Simulation summary

Formula & Case & Theory & Remark & Result \\
\hline
polar orthorhombic (Pca21) Hf0.5Zr0.5O2 with La on 3.12% of the cation sites, Ga on 3.12% of the cation sites and compensating vacancies on 1.56% of the O sites & stress-free, one quasi-random Hf15Zr15LaGaO63 cell, single domain, axis 1 the long one and 3 along the polarization as counted from fluorite & r2SCAN+rVV10 & not checked against measurements & C11 363 GPa; C22 355 GPa; C33 349 GPa; C23 111 GPa; C13 103 GPa; C12 138 GPa \\
cerium-doped ZrO2 in the polar Pca2_1 phase, Ce on 6.25% of cation sites & unstressed, one Zr30Ce2O64 special quasi-random structure, single-domain, long axis labelled 1, positive 3 along the polarization relative to the fluorite parent phase & DFT-LDA & not checked against measurements & C11 389 GPa; C22 388 GPa; C33 369 GPa; C23 136 GPa; C13 131 GPa; C12 165 GPa \\
polar orthorhombic (Pca21) Hf0.25Zr0.75O2 & stress-free, one quasi-random Zr24Hf8O64 cell, single domain, axis 1 the long one and 3 along the polarization as counted from fluorite & HSE06 hybrid DFT & not checked against measurements & C11 363 GPa; C22 410 GPa; C33 402 GPa; C23 132 GPa; C13 103 GPa; C12 139 GPa \\
vacancy-compensated Gd-doped Pca2₁ Hf0.5Zr0.5O2, Gd on 6.25% of cation sites and vacancies on 1.56% of O sites & (111)-oriented film, ε = +2% (biaxial), one Hf15Zr15Gd2O63 special quasirandom structure, monodomain, x1 along the long cell axis, x3 along P referenced to fluorite & r2SCAN+rVV10 & not checked against measurements & C11 300 GPa; C22 362 GPa; C33 361 GPa; C23 110 GPa; C13 82 GPa; C12 107 GPa \\
Mg-doped wurtzite ZnS with Mg on 8.33% of cation sites & fully relaxed, single Zn44Mg4S48 SQS, single domain & r2SCAN+rVV10 & not checked against measurements & C11 125 GPa; C12 61 GPa; C13 48 GPa; C33 148 GPa; C44 28 GPa \\
Gd-doped wurtzite Al0.75Sc0.25N with Gd on 4.17% of cation sites & fully relaxed, single Al34Sc12Gd2N48 SQS, single domain & DFT-LDA & not checked against measurements & C11 308 GPa; C12 152 GPa; C13 134 GPa; C33 226 GPa; C44 96 GPa \\
polar Pca2₁ phase of Hf0.5Zr0.5O2 with 12.5 cat.% Gd and 12.5 cat.% Ta & unstressed, one Hf12Zr12Gd4Ta4O64 special quasi-random structure, single-domain, long axis labelled 1, positive 3 along the polarization relative to the fluorite parent phase & r2SCAN+rVV10 & not checked against measurements & C11 344 GPa; C22 379 GPa; C33 354 GPa; C23 123 GPa; C13 101 GPa; C12 137 GPa \\
wurtzite Al0.67Sc0.33N with Zn on 2.08% of the cation sites and O on 2.08% of the anion sites & stress-free, one quasi-random Al31Sc16ZnN47O cell, single domain & HSE06 hybrid DFT & not checked against measurements & C11 312 GPa; C12 151 GPa; C13 134 GPa; C33 194 GPa; C44 103 GPa \\
Gd-doped wurtzite AlN with Gd on 33.3% of cation sites & (0001) layer biaxially strained by +2%, one quasi-random Al32Gd16N48 structure, one polar domain & r2SCAN meta-GGA & not checked against measurements & C11 230 GPa; C12 111 GPa; C13 109 GPa; C33 219 GPa; C44 80 GPa \\
polar Pca2₁ phase of Hf0.5Zr0.5O2 with 6.25 cat.% Lu and 6.25 cat.% Ta & unstressed, one Hf14Zr14Lu2Ta2O64 special quasi-random structure, single-domain, long axis labelled 1, positive 3 along the polarization relative to the fluorite parent phase & r2SCAN meta-GGA & not checked against measurements & C11 359 GPa; C22 396 GPa; C33 388 GPa; C23 128 GPa; C13 105 GPa; C12 138 GPa \\
wurtzite GaN with Y on 4.17% of the cation sites & stress-free, one quasi-random Ga46Y2N48 cell, single domain & DFT-LDA & not checked against measurements & C11 344 GPa; C12 137 GPa; C13 108 GPa; C33 371 GPa; C44 89 GPa \\
polar orthorhombic (Pca21) HfO2 with Er on 12.5% of the cation sites and compensating vacancies on 3.12% of the O sites & stress-free, one quasi-random Hf28Er4O62 cell, single domain, axis 1 the long one and 3 along the polarization as counted from fluorite & DFT (PBEsol) & not checked against measurements & C11 332 GPa; C22 372 GPa; C33 376 GPa; C23 130 GPa; C13 113 GPa; C12 144 GPa \\
titanium-doped HfO2 in the polar Pca2_1 phase, Ti on 6.25% of cation sites & unstressed, one Hf30Ti2O64 special quasi-random structure, single-domain, long axis labelled 1, positive 3 along the polarization relative to the fluorite parent phase & HSE06 hybrid DFT & not checked against measurements & C11 300 GPa; C22 401 GPa; C33 396 GPa; C23 116 GPa; C13 68 GPa; C12 105 GPa \\
vacancy-compensated Sm-doped Pca2₁ ZrO2, Sm on 6.25% of cation sites and vacancies on 1.56% of O sites & unstressed, one Zr30Sm2O63 special quasi-random structure, single-domain, long axis labelled 1, positive 3 along the polarization relative to the fluorite parent phase & HSE06 hybrid DFT & not checked against measurements & C11 326 GPa; C22 380 GPa; C33 378 GPa; C23 125 GPa; C13 99 GPa; C12 128 GPa \\
cerium-doped HfO2 in the polar Pca2_1 phase, Ce on 12.5% of cation sites & (001)-oriented film, ε = +2% (biaxial), one Hf28Ce4O64 special quasirandom structure, monodomain, x1 along the long cell axis, x3 along P referenced to fluorite & r2SCAN meta-GGA & not checked against measurements & C11 180 GPa; C22 357 GPa; C33 344 GPa; C23 109 GPa; C13 48 GPa; C12 56 GPa \\
La-doped wurtzite AlN with La on 8.33% of cation sites & fully relaxed, single Al44La4N48 SQS, single domain & r2SCAN meta-GGA & not checked against measurements & C11 336 GPa; C12 134 GPa; C13 106 GPa; C33 336 GPa; C44 98 GPa \\
Sc-doped wurtzite GaN with Sc on 20.8% of cation sites & fully relaxed, single Ga38Sc10N48 SQS, single domain & r2SCAN+rVV10 & not checked against measurements & C11 310 GPa; C12 140 GPa; C13 118 GPa; C33 293 GPa; C44 82 GPa \\
N-doped Pca2₁ ZrO2 with N substituting on 3.12% of the anion sublattice and compensating O vacancies on 1.56% of O sites & (001) thin film biaxially strained by 0%, Zr32O61N2 simulation cell, single-domain state, x_1 along the long axis, x_3 along P measured from fluorite & DFT (PBEsol) & not checked against measurements & C11 365 GPa; C22 373 GPa; C33 375 GPa; C23 130 GPa; C13 116 GPa; C12 148 GPa \\
HfO2 (polar orthorhombic, No. 29) doped with Al on 12.5% of cation sites and F on 6.25% of anion sites & unstressed, one Hf28Al4O60F4 special quasi-random structure, single-domain, long axis labelled 1, positive 3 along the polarization relative to the fluorite parent phase & DFT-LDA & not checked against measurements; a more distorted form of the stress-free polar phase is lower & C11 337 GPa; C22 374 GPa; C33 393 GPa; C23 132 GPa; C13 100 GPa; C12 127 GPa \\
Sr and Zr co-doped wurtzite GaN (12.5% and 12.5% of cation sites, respectively) & fully relaxed, single Ga36Sr6Zr6N48 SQS, single domain & DFT (PBEsol) & not checked against measurements & C11 235 GPa; C12 115 GPa; C13 101 GPa; C33 239 GPa; C44 61 GPa \\
wurtzite GaN with Gd on 16.7% of the cation sites & (0001) film at +1% biaxial strain, one quasi-random Ga40Gd8N48 cell, single domain & r2SCAN meta-GGA & not checked against measurements & C11 270 GPa; C12 117 GPa; C13 104 GPa; C33 273 GPa; C44 78 GPa \\
wurtzite AlN with Mg on 16.7% of the cation sites and Zr on 16.7% of the cation sites & (0001) film at +2% biaxial strain, one quasi-random Al32Mg8Zr8N48 cell, single domain & r2SCAN meta-GGA & not checked against measurements & C11 285 GPa; C12 121 GPa; C13 116 GPa; C33 186 GPa; C44 110 GPa \\
polar Pca2₁ phase of HfO2 with 3.12 cat.% Sc and 3.12 cat.% Nb & unstressed, one Hf30ScNbO64 special quasi-random structure, single-domain, long axis labelled 1, positive 3 along the polarization relative to the fluorite parent phase & DFT-LDA & not checked against measurements & C11 427 GPa; C22 416 GPa; C33 400 GPa; C23 139 GPa; C13 133 GPa; C12 171 GPa \\
tin-doped Hf0.5Zr0.5O2 in the polar Pca2_1 phase, Sn on 6.25% of cation sites & unstressed, one Hf15Zr15Sn2O64 special quasi-random structure, single-domain, long axis labelled 1, positive 3 along the polarization relative to the fluorite parent phase & DFT-LDA & not checked against measurements & C11 395 GPa; C22 401 GPa; C33 383 GPa; C23 133 GPa; C13 120 GPa; C12 161 GPa \\
vacancy-compensated Ca-doped Pca2₁ Hf0.5Zr0.5O2, Ca on 3.12% of cation sites and vacancies on 1.56% of O sites & (111)-oriented film, ε = +2% (biaxial), one Zr16Hf15CaO63 special quasirandom structure, monodomain, x1 along the long cell axis, x3 along P referenced to fluorite & r2SCAN meta-GGA & not checked against measurements & C11 266 GPa; C22 368 GPa; C33 372 GPa; C23 114 GPa; C13 73 GPa; C12 99 GPa \\
polar orthorhombic Hf0.5Zr0.5O2 whose cation sites are 6.25% Ga and 6.25% Sc, with 3.12% of the O sites vacant to compensate & unstressed, one Hf14Zr14Ga2Sc2O62 special quasi-random structure, single-domain, long axis labelled 1, positive 3 along the polarization relative to the fluorite parent phase & DFT (PBEsol) & not checked against measurements; a more distorted form of the stress-free polar phase is lower & C11 307 GPa; C22 353 GPa; C33 353 GPa; C23 123 GPa; C13 96 GPa; C12 119 GPa \\
Mg-doped wurtzite ZnO with Mg on 25% of cation sites & fully relaxed, single Zn36Mg12O48 SQS, single domain & r2SCAN meta-GGA & not checked against measurements & C11 207 GPa; C12 122 GPa; C13 107 GPa; C33 203 GPa; C44 42 GPa \\
wurtzite Al0.75Sc0.25N with B on 8.33% of the cation sites & (0001) film at +3% biaxial strain, one quasi-random Al32Sc12B4N48 cell, single domain & r2SCAN+rVV10 & not checked against measurements & C11 272 GPa; C12 116 GPa; C13 115 GPa; C33 177 GPa; C44 118 GPa \\
vacancy-compensated Ba-doped Pca2₁ HfO2, Ba on 3.12% of cation sites and vacancies on 1.56% of O sites & (111)-oriented film, ε = +1% (biaxial), one Hf31BaO63 special quasirandom structure, monodomain, x1 along the long cell axis, x3 along P referenced to fluorite & DFT (PBEsol) & not checked against measurements & C11 337 GPa; C22 356 GPa; C33 360 GPa; C23 115 GPa; C13 98 GPa; C12 124 GPa \\
Mg and Hf co-doped wurtzite GaN (8.33% and 8.33% of cation sites, respectively) & fully relaxed, single Ga40Mg4Hf4N48 SQS, single domain & r2SCAN+rVV10 & not checked against measurements & C11 324 GPa; C12 136 GPa; C13 107 GPa; C33 323 GPa; C44 86 GPa \\
w-AlN with 8.33% La on the cation sublattice, ordered as complete columns parallel to c & Al44La4N48 supercell, zero stress, monodomain & DFT (PBEsol) & not checked against measurements & C11 320 GPa; C12 134 GPa; C13 97 GPa; C33 361 GPa; C44 89 GPa \\
polar orthorhombic (Pca21) ZrO2 with Sr on 3.12% of the cation sites and compensating vacancies on 1.56% of the O sites & (111) film at -2% biaxial strain, one quasi-random Zr31SrO63 cell, single domain, axis 1 the long one and 3 along the polarization as counted from fluorite & r2SCAN+rVV10 & not checked against measurements & C11 400 GPa; C22 367 GPa; C33 349 GPa; C23 119 GPa; C13 126 GPa; C12 164 GPa \\